Calculated properties

[r2SCAN] orthorhombic Al9Co2Sr [Cmc21]: phonon-limited resistivity at 300 K = 104.0 μΩ cm
[r2SCAN+rVV10] rhombohedral W4Te2Se3S3 [R3m]: density = 8.68 g/cm³, energy above competing phases = 29 meV/atom, cohesive energy = 5.23 eV/atom